We ran r2SCAN+rVV10 on BiPbTlPd in Cmc21 and found that its formation energy is -0.16 eV per atom.
When a (100)-oriented surface of Heusler BiPd2Y is calculated with r2SCAN+rVV10, the surface energy is 1.29 J/m².
When Si with 40% Ge, doped with 10^17.1 cm⁻³ Ga, grown at 475 °C is calculated with VASP (PBEsol with hybrid band edges) (remark: an upper limit), the log10 of the compensating charge per cm³ is 12.
When Be2Al in Fd-3m is calculated with r2SCAN, the magnetic moment is 0.00 μB per atom.
When the (112) surface of NiPtGe in Pnma (no spin) is calculated with r2SCAN, the work function is 4.99 eV.
We ran r2SCAN on a (11-22)-oriented surface of Ga4Zr5 in P63/mcm and found that its surface energy is 1.68 J/m².
We ran r2SCAN+rVV10 on MgSeO3 in R-3 and found that its density is 3.88 g/cm³, its energy above competing phases is 31 meV/atom and its cohesive energy is 4.40 eV/atom.
We ran VASP (PBEsol with hybrid band edges) on Ga-doped Si with a doping level of 10^19.84 cm⁻³ and a growth temperature of 880 °C (remark: in holes, at the solubility limit) and found that its log10 of the doping limit per cm³ is 19.42.
When Si: silicon with 2 B added and 3 Si removed, structure adf2cc is calculated with r2SCAN, the energy from the start is -0.39 eV.
We ran r2SCAN+rVV10 on a (010)-oriented surface of MAB phase AlMo2B2 (differently terminated) and found that its surface energy is 2.87 J/m².
When SiC (F-43m) is measured, the density is 3.211 g/cm³ (3C) and the cohesive energy is 1185 kJ/mol, or 6.141 eV per atom (zinc blende). When β-SiC is calculated with r2SCAN+rVV10, the density is 3.23 g/cm³, the energy above competing phases is -324 meV/atom and the cohesive energy is 6.59 eV/atom.
We ran r2SCAN+rVV10 on the (100) surface of Sc6Pt8F3 in Pm-3m and found that its surface energy is 0.20 J/m².